{"compound": "α-cristobalite SiO2(101) with 4.9 single silanols per nm²", "system": "band of the rock of NH2 bonded to N (mixed with the bend of NH bonded to Mo and N; one mode per cell) at the reacting site after the step O-MoCl4* + N2H4 → O-MoCl3(NHNH2)* + HCl (earlier: MoCl5 binds at O-H and loses Cl as HCl), 1.6 nm² cell", "method": "PBEsol", "remark": "such values missed their lab check in r2SCAN+rVV10; the product may have lower forms", "harm. freq. [cm^-1]": 1178}